DFT results

At the DFT (PBEsol) level, SnSiO₄ (P2) (ε_biax = +2.4% in the (100) plane) shows a volume of 14 Å³ per atom.